formula & space group & system & theory & result \\
\hline
VFeSb & F-43m & -2.4% biaxial strain in the (001) plane, other dimensions held & DFT (PBEsol) & mean distance to the nearest neighbour 2.438 Å; shortest distance from V to its first shell of neighbours 2.438 Å; longest distance from V to its first shell of neighbours 2.438 Å \\
YVO4 & I41/amd & -4.5% biaxial strain in the (001) plane, other dimensions held & r2SCAN meta-GGA & mean distance to the nearest neighbour 1.765 Å; shortest distance from Y to its first shell of neighbours 2.179 Å; longest distance from Y to its first shell of neighbours 2.412 Å \\
PdMnO$_{2}$ & R$\bar{3}$m & on the lattice of PdCoO2 & r2SCAN meta-GGA & mean distance to the nearest neighbour 1.924 Å; mean distance from the Mn site to its 6 nearest neighbours 1.909 Å \\
NbRh$_{3}$ & Pm$\bar{3}$m & -3% biaxial strain in the (111) plane, other dimensions held & r2SCAN meta-GGA & mean distance to the nearest neighbour 2.652 Å; shortest distance from Nb to its first shell of neighbours 2.652 Å; longest distance from Nb to its first shell of neighbours 2.707 Å \\
RbTlCuAuI$_{4}$ & C2 & +1% uniaxial strain along [100], other dimensions held & HSE06 hybrid DFT & mean distance to the nearest neighbour 2.791 Å; shortest distance from Cu to its first shell of neighbours 2.460 Å; longest distance from Cu to its first shell of neighbours 2.827 Å \\
InGa3PSb2As & Pmm2 & -3% uniaxial strain along [001], other dimensions held & HSE06 hybrid DFT & mean distance to the nearest neighbour 2.490 Å; shortest distance from P to its first shell of neighbours 2.406 Å; longest distance from P to its first shell of neighbours 2.542 Å \\
Ba$_{2}$Ga$_{2}$O$_{5}$ & C2/m & on the lattice of Ba2In2O5 & r2SCAN meta-GGA & mean distance to the nearest neighbour 2.088 Å; mean distance from the Ga site to its 5 nearest neighbours 2.065 Å \\
NiO$_{2}$F$_{2}$ & P$\bar{1}$ & +2.4% uniaxial strain along [010], other dimensions held & r2SCAN+rVV10 & mean distance to the nearest neighbour 1.605 Å; shortest distance from F to its first shell of neighbours 1.824 Å; longest distance from F to its first shell of neighbours 1.959 Å \\
YHCl$_{2}$ & P6$_{3}$/mmc & on the lattice of LaHCl2 & rVV10 & mean distance to the nearest neighbour 2.620 Å; mean distance from the Y site to its 3 nearest neighbours 2.349 Å \\
CuAu & P$\bar{3}$m1 & on the lattice of PtAu & r2SCAN meta-GGA & mean distance to the nearest neighbour 2.670 Å; mean distance from the Cu site to its 12 nearest neighbours 2.734 Å \\
Zr2W3N5 & P-6m2 & on the lattice of Ti2W3N5 & r2SCAN meta-GGA & mean distance to the nearest neighbour 2.129 Å; mean distance from the Zr site to its 6 nearest neighbours 2.266 Å \\
Mn$_{3}$Pt & P6$_{3}$/mmc & on the lattice of Mn3Pb & r2SCAN meta-GGA & mean distance to the nearest neighbour 2.871 Å; mean distance from the Pt site to its 12 nearest neighbours 2.936 Å \\